At the RPA@r2SCAN level, CoN in Fm-3m shows an energy of formation of 0.49 eV per atom.